DFT results

crystal, symmetry, system, method, remark, result
α-cristobalite SiO2(101) surface with a single-silanol density of 4.9 nm⁻², -, "reaction O-SiMe2(NMe2)* + NH2 → O-SiMe2(NMeCH2)* + NH3 (hydrogen abstraction by a radical; following O-H* + SiMe2(NMe2)2 → O-SiMe2(NMe2)* + HNMe2; the grafted Si is bonded to one O of the surface), surface cell area 1.63 nm²", transition-state theory on HSE06-D3(BJ)//r2SCAN+rVV10, not checked against measurements; depends on whether the radical takes a hydrogen bond, "base-10 logarithm of the per-site rate (s⁻¹, per free site) of barrier crossing from the gas at 1 Torr and 100 °C 3.0; base-10 logarithm of the per-site rate (s⁻¹, per free site) of barrier crossing from the gas at 1 Torr and 200 °C 3.0; base-10 logarithm of the per-site rate (s⁻¹, per free site) of barrier crossing from the gas at 1 Torr and 300 °C 3.1; base-10 logarithm of the per-site rate (s⁻¹, per free site) of barrier crossing from the gas at 1 Torr and 400 °C 3.2"
an isolated pair of neutral Nb and Hf atoms, -, "lowest electronic state found, the interaction energy over the bare nuclei's repulsion", scalar-relativistic r2SCAN, not checked against measurements, screening function at an interatomic distance of 0.35 Å 0.0816; screening function at an interatomic distance of 0.4 Å 0.0639; screening function at an interatomic distance of 0.45 Å 0.0505; screening function at an interatomic distance of 0.5 Å 0.0396; screening function at an interatomic distance of 0.6 Å 0.0248; screening function at an interatomic distance of 0.7 Å 0.0164
"cerium-doped HfO2 in the polar Pca2_1 phase, Ce on 6.25% of cation sites", -, "film constrained in plane to the (001) net of the polar phase, biaxially strained by 0%, own lowest-energy orientation, alloy modeled by one Hf30Ce2O64 SQS", r2SCAN meta-GGA, not checked against measurements, energy relative to the polar orthorhombic Pca2_1 film 0.0 meV per formula unit
a-In–Ga–Zn–O with cation ratio In:Ga:Zn = 2:1:2, -, "O atom (bonded to 2 In and 1 Ga at 1.79 to 2.09 Å), pristine structure from quench run 4", r2SCAN with semicore states, such values missed their lab check; a learned potential made the glass, C_Q (e²qQ/h) of ¹⁷O 5.20 MHz
"clean, dimerized Si0.5Ge0.5(100) with p(2x2) dimer buckling", -, "Cl atom (in ClMoO2; bonded to Mo) of reacted MoO2Cl2 (split into ClMoO2 (on Ge and Si) and Cl (on Si)), at a coverage of 0.82/nm²", r2SCAN ΔSCF on r2SCAN+rVV10 geometries, not checked against measurements; one random arrangement of the alloy; other products may be lower, "Cl 2p3/2 CLS in the initial-state approximation, relative to Cl bonded to Mo in isolated MoO2Cl2 molecules -0.24 eV"
beta-LiSn, I41/amd, r2SCAN-optimized geometry, HSE06 + Boltzmann transport with a constant mean free path, not checked against measurements, transverse orbital magnetoresistance ratio averaged over three axes for field times mean free path of 100 T nm 4.2 %; transverse orbital magnetoresistance ratio averaged over three axes for field times mean free path of 1000 T nm 92 %; orbital Δρ_∥/ρ_0 averaged over three axes at Bℓ = 100 T·nm 2.4 %; orbital Δρ_∥/ρ_0 averaged over three axes at Bℓ = 1000 T·nm 33 %
monoclinic ZrO2, -, "C in an interstitial position (C_i), defect charge of +4", r2SCAN meta-GGA, -, "Bader charge on a single O atom at 2.9 Å from the defect centre, the higher of 2 distinct values there -1.28 e; O Bader charge (one atom, 3.1 Å from the defect center) -1.35 e; O Bader charge (mean of 2 atoms, 3.2 Å from defect centre) -1.31 e; O Bader charge (mean of 2 atoms, 3.3 Å from defect centre) -1.35 e; O Bader charge (one atom, 3.8 Å from the defect center) -1.33 e; O Bader charge (one atom, 4.4 Å from the defect center) -1.32 e"
asymmetric 43.1° grain boundary (3 -15 5)/(13 -9 3) (Σ37) in L12 Al3Sc, -, -, r2SCAN meta-GGA, not checked against measurements, E_GB 1.19 J/m2
gas-phase ion-pair formation e⁻ + PCl2(NHMe) → PCl(NHMe)⁺ + Cl⁻ + e⁻, -, -, r2SCAN-D4//ωB97X-D3(BJ), not checked against measurements, thermochemical threshold at 0 K 6.84 eV
"V-substituted HfO2 in the antipolar orthorhombic Pbca structure with 12.5% dopant and 3.12% compensating vacancies, both on the cation sublattice", -, "fully relaxed, single Hf27V4O64 SQS", DFT (PBEsol), not checked against measurements, energy relative to the polar orthorhombic Pca2_1 phase 30.7 meV per formula unit
non-crystalline SiCN hydrogenated to 21 at.% H (cell formula Si46N32C26H28), -, "one HF molecule, energetically preferred site in one glass model, centered 2.22 Å from the nearest atom of the unperturbed network, closest approach H–N at 1.60 Å", r2SCAN+rVV10, "not checked against measurements; the glass is a bond-switching model; for the intact gas, which may also react with the glass", E(host + dissolved gas) − E(host) − E(free gas) -0.78 eV; vibrational zero-point contribution to the solution energy E_sol 0.06 eV
"H abstraction from adsorbed 1,3-CHD by the Ni(111) surface to form cyclo[CH2CHCHCHCHCH]* and H*", -, "chd: 1,3-cyclohexadiene", rev-vdW-DF2, not checked against measurements, ΔE_rxn (species adsorbed separately) -0.55 eV
an NbOI2-type monolayer of NbOBr2, -, relaxed from a polar start, r2SCAN+rVV10, not checked against measurements, valence band maximum relative to the vacuum above (at X) -5.976 eV; conduction band edge at Y with respect to the vacuum level above the slab -4.880 eV
amorphous In-Zn mixed oxide with a molar In-to-Zn ratio of 5:1, -, "O atom (bonded to 3 In and 1 Zn; 3.91 Å from the defect) at interstitial H (charge -1; as H on metal; nearest metals In at 1.9 Å, In at 2.0 Å, In at 2.2 Å, In at 3.2 Å and Zn at 3.3 Å)", r2SCAN meta-GGA, "not checked against measurements; a learned potential made the glass; usually not the lowest form at this charge; without the cell's charged background, about 0.2 eV higher per unit of positive charge; with the core hole its sign may differ", "O 1s binding energy shift in the initial-state approximation, relative to the O mean in the pristine film -0.11 eV; initial-state O 1s core-level binding energy shift relative to the same atom in the defect-free structure -0.09 eV"
gaseous AlMe3⁺, -, "doublet, cation of: trimethylaluminium (TMA)", ωB97X-D3(BJ), -, shortest central atom–ligand distance d(Al–C) 1.916 angstrom; largest Al–C separation between centre and ligand 2.276 angstrom; θ_min(C–Al–C) 104 °; maximum C–Al–C valence angle 152 °
the aqueous reaction HOCl + SiH(SiH3)3 → HCl + Si(OH)(SiH3)3, -, "undissociated molecules at 1 mol/L in pure water, no explicit solvent", ωB97M-V/SMD//B3LYP-D4, checked against only a few measurements, free-energy change ΔG from reactants to products at 25 °C -306.9 kJ mol⁻¹; ΔE_rxn (electronic) -312.9 kJ mol⁻¹
zinc-blende CdS, -, substitutional Sb on the Cd site (Sb_Cd), HSE06 hybrid DFT, a further charge may be stable, highest stable charge q 3 e; minimum stable charge state 0.00 e
perovskite BaZrO3, -, "(111) film at +2% biaxial strain, space group R-3c", HSE06 on r2SCAN+rVV10 geometries, not checked against measurements, computed band-gap energy 4.47 eV
"imidazole adsorbed on amorphous Si2N2O with 1.7 NH2, 3.4 OH and 3.4 NH per nm²", -, "molecular adsorption, coverage 0.85 nm⁻²", HSE06-D3//r2SCAN+rVV10, "not checked against measurements; one small patch, and a learned potential made the glass; the surface is metastable, as it has a lower form", "electronic adsorption energy ΔE_ads, exothermic negative -0.87 eV"
gas-phase ion-pair formation e⁻ + Sn(NHMe)(NEtMe) → Sn(NHMe)⁻ + NEtMe⁺ (rearranged) + e⁻, -, -, B2GP-PLYP-D3(BJ)//ωB97X-D3(BJ), not checked against measurements, thermochemical threshold at 0 K 7.35 eV
"(111) surface of cubic bixbyite Y2O3, initially clean, following adsorption of 4.6 HCl nm⁻²", -, surface unit cell of 1.94 nm², r2SCAN+rVV10, "a rebuilt layer, which a real surface needn't reach; from a provisional projection", "avg. ICOHP (Y–O back bonds, intact), before modification, surface Y binding 1 added Cl -3.78 eV; average Y-O back-bond ICOHP after surface modification (unbroken bonds, surface Y with 1 added Cl) -3.26 eV"
an intermediate of the gas-phase ligand exchange ScCp2Cl + AlH3 → ScHCp2 + AlH2Cl, -, "singlet, with both the old and the new bonds", ωB97M-V//ωB97X-D3(BJ), not checked against measurements, relative enthalpy ΔH at 298 K (isolated reactants taken as zero) -156.7 kJ mol⁻¹
adsorbate-free Ir(111), -, "C atom (in CH3; bonded to 3 H, and to Ir of the surface) of the adsorbed product of the step InMe3 → InMe2* + Me*, at a coverage of 0.98/nm²", r2SCAN on r2SCAN+rVV10 geometries, the product may have lower forms, "atoms-in-molecules (AIM) charge on C in the ground state -0.23 e; net Bader charge of the core-ionized carbon atom, core-hole charge included -1.09 e; core-hole-induced increase in the adsorbate's Bader electron count (overestimates CT) 0.74"
adsorbate-free Ru(0001), -, "O atom (in O2Ru; bonded to Ru) of reacted RuO4 (split into O2Ru (on Ru) and 2 × O (on Ru)), at a coverage of 0.99/nm²", RPBE ΔSCF on r2SCAN+rVV10 geometries, not checked against measurements; other products may be lower, "BE(O 1s) + Φ(adsorbate-free surface) − BE(O 1s, O bonded to Ru in RuO4 gas) -4.93 eV"
isolated slab with 8 metal-atom layers built from bulk ferroelectric Pca21 Hf0.5Zr0.5O2 in the (110) orientation, -, "polar axis c, Hf and Zr in alternate planes, in-plane lattice relaxed, with areas as cut, bare", HSE06 on r2SCAN+rVV10 geometries, this method missed its lab check; the k-mesh can miss a band edge, "IP (bulk VBM, average of both sides) 6.91 eV"
gaseous Sn(OtBu), -, name: (tert-butoxo)tin, B2GP-PLYP-D3(BJ)//ωB97X-D3(BJ), not checked against measurements, vertical IP 6.39 eV; adiabatic ionization energy (AIE) 6.14 eV; VEA 0.69 eV; EA (adiabatic) 0.85 eV; anion VDE 0.93 eV
bond scission of adsorbed Al(CH3)F that gives AlF* and CH3* on the Al-terminated (110) surface of Al3Ta, -, -, optB88-vdW//rev-vdW-DF2, the same calculation in rev-vdW-DF2 missed its lab check; the saddle has no imaginary mode on a rigid slab, forward activation barrier from the adsorbed reactant 0.90 eV
CH3(ads) on NiSi2(111) with Si termination, -, -, detailed balance with unit sticking on RPBE//rev-vdW-DF2, the same calculation in rev-vdW-DF2 missed its lab check on binding energies, log10 of the thermal desorption rate constant k_des in s⁻¹ at 200 °C -6.7; log10 of the thermal desorption rate constant k_des in s⁻¹ at 300 °C -2.7; log10 of the thermal desorption rate constant k_des in s⁻¹ at 400 °C 0.0
amorphous fluorinated silicon oxide (SiOF) with 7 at.% fluorine (simulation cell Si36F8O68), -, "reaction Si-F + NH3 → Si-NH2 + HF of one molecule with one Si-F bond, at one 1.58 Å bond picked for a low transition state, with the attacked Si bonded to F at 1.58, O at 1.60, O at 1.61 and O at 1.62 Å, and the leaving F to Si at 1.58 Å, the 1st of 2 such", transition-state theory on r2SCAN+rVV10, "not checked against measurements; the glass is a bond-switching model; other bonds change too; may be several orders of magnitude too high; the highest of 2 saddles; rough, as the saddle's unstable mode wasn't resolved; no tunnelling or back reaction", "lg k at 25 °C (rate constant k in s⁻¹, reactant molecule already beside the bond) 2.9; log₁₀ of the pseudo-first-order rate constant per bond in s⁻¹, in equilibrium with gas at 1 bar and 25 °C -3.4"
"Sn(iPr)(NMe2)3 adsorbed on hydroxylated α-Al2O3(0001), with 15.3 bridging OH per nm²", -, "molecular adsorption, coverage 0.73 nm⁻²", HSE06-D3//r2SCAN+rVV10, not checked against measurements, "electronic adsorption energy ΔE_ads, exothermic negative -1.24 eV"
a-InGaZnO4 (6.9 OH/nm²), -, "tetrakis(dimethylamido)hafnium adsorbed on a full inhibitor layer of (dimethylamino)trimethylsilane (bound by SiMe3(NMe2) + H* → SiC3H9* + C2H7N; 3.4 per nm²), 1.16 nm² surface unit cell", transition-state theory on optB88-vdW//r2SCAN+rVV10, not checked against measurements; one patch of a glass that a learned potential made; the slab has a lower form; with estimated vibrations, log10 of the rate coefficient for molecular desorption in s⁻¹ at 150 °C 10.1; log10 of the rate coefficient for molecular desorption in s⁻¹ at 250 °C 11.9; log10 of the rate coefficient for molecular desorption in s⁻¹ at 350 °C 13.0
hydroxylated (-111) surface of monoclinic HfO2 with 2.3 terminal and 2.3 bridging OH groups per nm², -, "surface O atom (bonded to 3 Hf, and to Cl of the adsorbate; 1.1 Å below the adsorbate-free surface's top heavy atom) beside intact adsorbed ClF3, at a coverage of 0.76/nm²", r2SCAN ΔSCF on r2SCAN+rVV10 geometries, "its lab check passed, but had no case like this; partly dissociated, with a bond stretched by over 18%; at best metastable, as a reacted form is lower", "O 1s XPS peak position on a binding-energy scale zeroed at the adsorbate-free surface's vacuum level and calibrated with one measured line 536.17 eV; O 1s core-level shift with respect to the substrate line 0.97 eV; ΔBE_initial(O 1s) vs. substrate peak 1.13 eV; O 1s XPS shift due to final-state effects, measured from the substrate's own peak -0.16 eV"